Q: What does PET-OMAD-S (machine-learned potential) give for Zr4N5 (I4/m) (remark: without LO-TO splitting)?
A: The highest-frequency Γ mode without LO–TO splitting is 592 cm^-1.